First-principles data

LiBr (P63/mmc), -3% biaxial strain in the (10-10) plane, other dimensions held by DFT-PBE -> lowest zone-center optical phonon frequency (negative if imaginary) 80.50 cm^-1, mean electronic dielectric constant ε_∞ 3.548 [expt.: unstrained LiBr (Fm-3m): electronic permittivity 3.22 (square of refractive index)]
rock-salt ZrN (Fm-3m), -1.5% biaxial strain in the (001) plane by DFT-r2SCAN -> lowest zone-center optical phonon frequency (negative if imaginary) 470.3 cm^-1
Lu (P63/mmc) by DFT-PBE -> lowest zone-center optical phonon frequency (negative if imaginary) 69.16 cm^-1
monoclinic YSc₄InN₆ (Cm, no. 8) by PET-OMAD-S (machine-learned potential) -> lowest zone-center optical phonon frequency (negative if imaginary) 112.7 cm^-1